Calculated properties

Formula; Space group; Theory; Formation energy [eV per atom]
Ca3GeN; Pm-3m; r²SCAN; -0.9
RhNi2P; I-4, No. 82; r²SCAN; -0.4